Simulation summary

- rutile VO2, uniaxial strain ε = +3% along [100]: DFT-PBE net spin moment 0.33 μ_B/atom
- SmNi4As12 in Im-3, cubic: DFT-PBE (remark: 4f levels left out) calculated gap between occupied and unoccupied bands at the sampled k-points (may overestimate the band gap, reported as 0 below 0.1 eV) 0.00 eV
- GaAlNAs in P3m1, trigonal: revPBE density of electronic states g(E) within roughly 0.2 eV on either side of the Fermi level 0.135 states/eV per atom
- V2WN3 in P-62c, hexagonal: PET-OMAD-S (machine-learned potential) average volume per atom 9.0 Å^3/atom
- Sr4RhSbO8 in C2/m, +2.25% uniaxial strain along [010]: r2SCAN+D3(BJ) calculated minimum vertical band gap 1.026 eV
- Mg2CdZn3O6 in P3m1, trigonal, biaxially strained by +1% in the (11-20) plane: DFT-PBE strain along the (11-20) plane normal -0.776 %
- GaAl2N3 in P3m1, trigonal, +1.5% shear deformation between [11-20] and [1-100]: DFT-PBEsol (remark: doubtful) directional harmonic mean hole mass ⟨1/mh*⟩⁻¹ 0.630 m_0
- ZnP2O6 in Cc, +2% uniaxial strain along [100], other dimensions held: DFT-PBEsol mean nearest-neighbour distance 1.565 Å, shortest center-to-vertex distance in the O coordination polyhedron 1.490 Å, maximum first-shell bond length around oxygen 1.616 Å